Computed values

1. In2O3 (indium sesquioxide) (#62), electron carriers: HSE06 + spin-orbit coupling Seebeck coefficient at 300 K (doping 1e+18 per cm³) -266 μV/K, Seebeck coefficient at 300 K (doping 1e+19 per cm³) -101 μV/K, Seebeck coefficient at 300 K (doping 1e+20 per cm³) -26 μV/K
2. high-temperature monoclinic bismuth orthophosphate, evaluated at temperature T = 600 K: DFT-r2SCAN median free path (heat carriers) 6.3 nm, median speed (heat carriers) 2.3 km/s, median lifetime (heat carriers) 2.9 ps